DFT results

Q: What does HSEsol give for α-PbO2-type GeO2 (biaxial ε∥ = -0.75%, (001) plane)?
A: The calculated smallest direct gap is 4.024 eV.
As measured, unstrained GeO2 (rutile, P42/mnm) has a band gap of 4.68 eV.

Task: estimate the r²SCAN result for CaZrO3 in Cmcm.
Answer: hole mass (harmonic mean over directions) 0.991 m_e